formula & space group & functional & volume [Å³ per atom] \\
\hline
La$_2$In$_2$Te & P6$_3$/mmc & r2SCAN+rVV10 & 32 \\